DFT results

Crystal & Functional & H–C internuclear separation for the new bond in the second-listed product [Å] & BO_Mayer(H–C) of the new bond in product 2 \\
\hline
gas-phase protolysis Pt(CH2CHCH2)2 + CH3C(O)OH → Pt(CH2CHCH2)(CH3C(O)O) + CH3CHCH2 & ωB97X-D3(BJ) & 1.10 & 0.96 \\